With r2SCAN meta-GGA, we obtain for orthorhombic Fe3NiB2 (Fmm2) ((001) in-plane biaxial strain of +2%) a density of states within about 0.2 eV of the Fermi energy of 0.401 states/eV per atom, a spin polarization P close to the Fermi level of -33.15 % and a maximum site-projected spin moment of 2.480 Bohr magnetons.

As measured, unstrained MnPd2Ge (L21, Fm-3m) has a saturation moment per atom of 0.8 μB (spontaneous magnetisation at 4.2 or 5 K). Calculations on Heusler MnPd2Ge (Fm-3m) (+3% biaxial strain in the (001) plane, other dimensions held) with WC yield a net magnetic moment μ of 1.05 μ_B/atom.